Co3Fe (No. 221), neutral iron monovacancy (VFe), Fe-rich case, periodic cell with 32 atoms | DFT-PBEsol | formation energy: 2.1 eV
Ba2TiSnO6 (No. 225), neutral barium monovacancy (VBa), 30-atom cell, chemical potentials of the pure elements | MACE-MPA-0 (machine-learned potential) | formation energy: 8.0 eV
1T-TiSe2 (No. 164), neutral selenium monovacancy (VSe), Ti-rich case, periodic cell with 27 atoms | PBE+D3(BJ) | formation energy: 0.7 eV
LiInO2 (No. 141), neutral oxygen monovacancy (VO), biaxially strained by +1.2% in the (001) plane, supercell of 32 atoms, pure-element chemical potentials | DFT-PBE (remark: doubtful: it includes the strain energy of another functional's geometry) | formation energy: 3.8 eV
Sr2Cu2SiGe (Pmm2), neutral Ge vacancy, 24-atom cell, from the pure elements | DFT-PBEsol | formation energy: 1.7 eV
WC-type TaC, neutral tantalum monovacancy (VTa), Ta-rich case, periodic cell with 36 atoms | DFT (LDA) | formation energy: 4.7 eV
orthorhombic RuB2, neutral boron monovacancy (VB), Ru-rich case, periodic cell with 24 atoms | DFT-r2SCAN | formation energy: 0.7 eV
Au2PbP2 (Cmcm), neutral Au-on-Pb antisite, 30-atom cell, from the pure elements | PET-MAD-S 1.6 (machine-learned potential) | formation energy: 0.4 eV